Simulation summary

Formula; Symmetry; Theory; Remark; Highest long-lived on-site d-electron moment in the paramagnetic (PM) phase [μ_B]; Instantaneous d-shell moment (maximum over sites) [μ_B]
tetragonal hafnium zirconium vanadium nitride HfZr3VN5; I4mm; PBEsol+DMFT; not the ground state; 2.267; 2.588